{"formula": "vacuum-separated ZrO₂ (001) slab containing 6 cation planes and constructed from the antipolar orthorhombic structure (space group Pbca)", "case": "indexed on a 10.1 × 5.3 × 5.1 Å cell, bare, doped with 2 N for O and 1 O vacancy per 53 Å² cell, dopants in the second cation layer", "xc": "LDA on r²SCAN+rVV10 geometries", "remark": "not checked against measurements; includes a lasting rearrangement of the host; includes a move of the O vacancy to the surface", "N solution energy E_sol (NH₃ as source, H₂O as by-product) [eV per N]": 2.609, "E_vac offset change vs. undoped film (dopant-side face − far face) [eV]": 0.66}